Computed values

formula	space group	theory	γ_surf [J m-2]
AcPdP(10-11) slab	#187	DFT-r2SCAN	0.99